Computed values

La4SbP3 (Pmmm) was studied in r2SCAN+rVV10, where its average volume of lanthanum atoms by Bader partitioning equals 23.0 Å3, its average volume of antimony atoms by Bader partitioning equals 40.7 Å3 and its average volume of phosphorus atoms by Bader partitioning equals 34.4 Å3.
FrNbS4 (C2/c, monoclinic) was studied in r2SCAN+rVV10, where its average volume of francium atoms by Bader partitioning equals 43.1 Å3, its average volume of niobium atoms by Bader partitioning equals 12.7 Å3 and its average volume of sulfur atoms by Bader partitioning equals 31.7 Å3.
Within r2SCAN+rVV10, Y8Ge3AsTe3 (R-3m, rhombohedral) is found to have an average volume of yttrium atoms by Bader partitioning of 19.5 Å3, an average volume of germanium atoms by Bader partitioning of 36.5 Å3, an average volume of arsenic atoms by Bader partitioning of 34.4 Å3 and an average volume of tellurium atoms by Bader partitioning of 41.5 Å3.
Y8Sb3PTe4 (R-3m, rhombohedral) was studied in r2SCAN+rVV10, where its average volume of yttrium atoms by Bader partitioning equals 16.8 Å3, its average volume of antimony atoms by Bader partitioning equals 40.7 Å3, its average volume of phosphorus atoms by Bader partitioning equals 33.6 Å3 and its average volume of tellurium atoms by Bader partitioning equals 41.3 Å3.